DFT results

1. bare (111)-oriented palladium surface, surface Pd atom (bonded to 9 Pd, and to N of the adsorbate; 0.2 Å above the adsorbate-free surface's top heavy atom; one of 2 alike) beside intact adsorbed Hf(NMe2)4, coverage 0.95 × 10¹⁴ cm⁻²: r²SCAN+rVV10 length of the shortest palladium–palladium bond 2.75 angstrom, longest Pd-Pd bond distance 2.86 angstrom, bond length between surface Pd and adsorbate N 2.09 angstrom